Task: estimate the RPA@r²SCAN result for cobalt(II) sulfide in F4̄3m, No. 216.
Answer: E_form -0.29 eV atom⁻¹
When CoS (P63/mmc) is measured, the formation enthalpy is -82.8 kJ/mol.